Calculated properties

- monoclinic SnScF7 (P21, No. 4): r2SCAN highest polar longitudinal frequency 665 cm-1
- 2H-silver ferrite (P63/mmc, No. 194), temperature: 600 K: r2SCAN+U frequency below which heat is carried in 100 nm grains (50%) 117 cm-1, frequency below which heat is carried in 100 nm grains (90%) 284 cm-1